Computed values

BaPbSc₄O₈ (F-43m) by OFR2 → direction-averaged hole mass mh (harmonic mean) 1.820 mₑ
La₂As₄O₈BrCl (I4/mmm) by r2SCAN meta-GGA → electron effective mass m* 0.24 mₑ
KCrF₂Cl₂ (P4/mmm) by DFT (PBEsol) (remark: not the ground state) → net magnetic moment μ 0.50 μB per atom
Mg2Co2Ga (Immm), on the lattice of Mg2Pd2Ga by r2SCAN meta-GGA → net magnetic moment μ 0.56 μB per atom